Calculated properties

Q: What does DFT (r2SCAN) give for trigonal Sc₃ZrGe₂C₂ (P3m1)?
A: The electron occupation of the 2p subshell per carbon atom is 3.4 and the barycentre of the filled part of the C 2p band referenced to the Fermi energy is -2.25 eV.

Q: What does r2SCAN+U give for triclinic MnV₃(PO₄)₆ (P1)?
A: The second-order elastic constant C11 is 147 GPa, the second-order elastic constant C12 is 14.8 GPa, the second-order elastic constant C13 is 46.5 GPa, the second-order elastic constant C22 is 144 GPa, the second-order elastic constant C23 is 45.4 GPa and the second-order elastic constant C33 is 97.2 GPa.

Task: estimate the DFT (r2SCAN) result for PuNi3-type YNi₃.
Answer: ε″ (interband, 3 eV) 12 and ε″ (interband, 5 eV) 7.0

Task: estimate the DFT (r2SCAN) result for orthorhombic Pr₆N₃S₄Cl (Pnma).
Answer: Pr–N nearest-neighbor distance 2.21 Å, Pr–S nearest-neighbor distance 2.76 Å and Pr–Cl nearest-neighbor distance 3.03 Å